First-principles data

formula; symmetry; case; method; remark; computed smallest direct gap [eV]
HfSi2O6; C222; +1.2% shear, axes [100] and [001]; HSE06@PBE; -; 6.961
ZrGeSi2O8; P3; at 4 GPa; PBE0@PBE; -; 7.405
YLaSi2O7; C2; -; PBEsol; -; 4.761
LiCuInGaO4; P3m1; -; r2SCAN; -; 1.093
Mg2Cd2ZnHgTe6; C2; -; LDA; -; 0.895
Ba2ZnBiSb; Ima2; -; PBE0@PBE; -; 1.494
Ge2SbAsTe5; P3m1; -; HSE06@PBE; doubtful: the step to a band edge, which was taken from another method's bands, may not hold here; 0.452
ScGa2Y3N6; Cm; -; r2SCAN; -; 2.170